| Crystal | Space group | Theory | Result |
|---|---|---|---|
| ZnIn<sub>2</sub>S<sub>4</sub> | #160 | perturbation theory (r2SCAN) | electronic relative permittivity ε<sub>el</sub> provided to AMSET 6.9 |
| Sc3ZnTl2 | P4/mmm | r2SCAN | calculated electronic band gap 0.00 eV |